| crystal | symmetry | system | method | result |
|---|---|---|---|---|
| Co2Fe4SiAs | R-3m | - | DFT-r2SCAN | magnetic moment per atom 1.5 μB/atom |
| In3SbSeS2 | P3m1 | start: HSE06 | G₀W₀@HSE06 | minimum direct G0W0 band gap (HSE06 starting point) 0.38 eV; G0W0 offset of the lowest direct gap above the band gap (HSE06 starting point) 0.00 eV |
| Li3EuMoN4 | I222 | - | DFT-r2SCAN | largest local moment 6.19 μ_B; saturation magnetisation μ_0M_s 0.65 T; magnitude of the spin polarization at the Fermi level 100 %; E(lowest non-FM order) − E(FM) 17 meV per magnetic atom |
| Cd2SiS4 | P-42m | - | DFT-r2SCAN | calculated direct band gap 2.83 eV |
| PtNiTa | Ama2 | - | DFT-r2SCAN | density ρ 16.51 g/cm³; decomposition energy ΔEd (compound minus competing phases) 1 meV per atom; atomization energy per atom 6.68 eV/atom; density of states at the Fermi energy 0.38 per eV per atom |
| TiNa2Te3O12 | R-3 | - | a learned potential, on a structure that the potential relaxed and DFT didn't | MLIP-relaxed volume (no DFT relaxation) 11.32 Å3/atom; formation energy from a machine-learning potential on its own relaxed structure without DFT relaxation -1.580 eV/atom; machine-learned force field energy above the hull of competing phases (MLFF-optimised geometry, not optimised by DFT) 68 meV per atom |
| CsYbCl3 | Pm-3m | - | DFT-r2SCAN | ε∞ (r2SCAN) 3.21 |
| FeMnY2O6 | P21/c | - | DFT-r2SCAN | degree of spin polarisation of a current flowing in the best direction 0.0 %; largest altermagnetic band splitting 0.00 eV; mean altermagnetic spin-splitting energy ⟨ΔE⟩ 0.000 eV; energy gain of the most stable altermagnetic configuration over the lowest non-altermagnetic one -5.5 meV per magnetic atom |